First-principles data

Crystal  Space group  System  Method  Remark  Surface energy γ [J/m²]  experiment
dhcp palladium(10-10)  P63/mmc, hexagonal  7.1 Å film  rSCAN  doubtful: it includes the strain energy of another functional's geometry  1.60  Pd (fcc, Fm-3m): mean surface energy = 2.1 J/m²